Calculated properties

| crystal | symmetry | case | method | result |
|---|---|---|---|---|
| thallium bismuth ditelluride | R3̄m | - | r2SCAN+rVV10 | bulk modulus 35 GPa |
| La₃TaO₄N₂ | Pc | - | r2SCAN | formation energy -2.85 eV per atom |
| potassium triborate | P2₁2₁2₁ | - | r2SCAN+rVV10 | volume 11.2 Å³ per atom |
| RbTiH₄ | P4/mmm | - | r2SCAN | calculated band gap 0.25 eV |
| Na₂Al₂Sb₂O₇ | P3̄ | - | r2SCAN | density 3.90 g/cm³; energy above competing phases -4 meV/atom; cohesive energy 4.93 eV/atom |
| Hf₃Te₂ | I4/mmm | - | PBE | volume 26.2 Å³ per atom |
| RhIrAl2 | P4/mmm | - | r2SCAN | density 10.89 g/cm³; energy above competing phases 0 meV/atom; cohesive energy 6.04 eV/atom; states at Fermi level 0.30 per eV per atom |
| RbKCu₂F₆ | I422 | double counting: following, kelvin: 600 | PBEsol+DMFT at 600 K, paramagnetic | paramagnet's largest lasting local moment along one axis by DMFT 1.0 μB; largest instantaneous local moment along one axis by DMFT 0.98 μB |